DFT results

Task: estimate the HSE12s result for Mg3Y3RhSi2 in P-62m.
Answer: calculated electronic band gap 0.00 eV

Task: estimate the TM result for Au2Si in Cmc21.
Answer: average volume per atom 17.8 A^3/atom

Q: What does DFT-LDA give for Ca2RuGa3 in R-3m?
A: The average volume per atom is 17.8 A^3/atom.

Q: What does LAK give for Ti4NiCu in P4/mmm?
A: The mean density of states in a window of roughly ±0.2 eV centred on EF is 0.626 states/eV per atom.

Task: estimate the r2SCAN meta-GGA result for La2Y2O4TeSe in Amm2.
Answer: static dielectric constant ε0 26.9

Q: What does r2SCAN meta-GGA give for HfAuAl in P-62m?
A: The mass per unit volume is 12.34 g/cm³, the nearest-neighbor distance averaged over all atoms is 2.677 Å, the a is 6.765 Å, the cell parameter along the c axis is 4.100 Å and the minimum distance from Au to any other atom is 2.586 Å.

Task: estimate the mBEEF result for Ba5N2S2 in C2/m.
Answer: formation energy -1.33 eV per atom

Task: estimate the HSE06 hybrid DFT result for YScTe in P4/nmm (remark: doubtful: the average over energy may be far from the value at the Fermi level itself, and can even change the other way).
Answer: mean density of states in a window of roughly ±0.2 eV centred on EF 0.723 states/eV per atom

Q: What does r2SCAN meta-GGA give for Sr4Sb2O in I4mm (-2% uniaxial strain along [001]) (remark: without LO-TO splitting)?
A: The ω_max(Γ) is 295 cm-1.

Task: estimate the PET-OMAD-S (machine-learned potential) result for AgInC4P2N2 in Cmm2.
Answer: formation energy 0.93 eV per atom

Task: estimate the PBE0 result for InAl3P2SbAs in Cm.
Answer: Hill shear modulus 39.86 GPa, E_VRH 101.0 GPa, highest Gamma-point phonon wavenumber of the calculated cell 396.1 cm-1, mixing enthalpy with respect to Cmm2 InAl3P2Sb2 and Cmm2 InAl3P2As2 12.05 meV atom⁻¹, Poisson's ratio νH in the Hill approximation 0.267 and Vickers hardness predicted by an empirical model 6.019 GPa

Q: What does r2SCAN meta-GGA give for PbCdSe2 in P4/nmm?
A: The calculated electronic band gap is 0.33 eV.

Task: estimate the HSE06 hybrid DFT result for rubidium cadmium chloride in P6_3/mmc ((10-10) biaxial strain, ε = +0.75%).
Answer: calculated direct band gap 4.887 eV, strain energy per atom 0.328 meV atom⁻¹ and average in-plane normal stress (+ tensile, − compressive) 0.223 GPa

Q: What does MS1 give for Ca2PdZnP2 in P-6m2?
A: The mean density of states in a window of roughly ±0.2 eV centred on EF is 0.393 states/eV per atom.

Task: estimate the vdW-DF3-opt1 result for Sc2Zn2Sn in Cmmm.
Answer: formation energy -0.53 eV per atom

Task: estimate the PBEsol+D3 result for GaPS2Se2 in P1 (with the lattice vectors of AlPS2Se2).
Answer: calculated direct band gap 2.377 eV